DFT results

We ran HSE06 on Li12BiSb3 in Pm-3m (remark: doubtful: it includes the strain energy of another functional's geometry) and found that its alloy formation enthalpy from the Fm-3m parent compounds Li3Sb and Li3Bi is 1.090 meV per atom.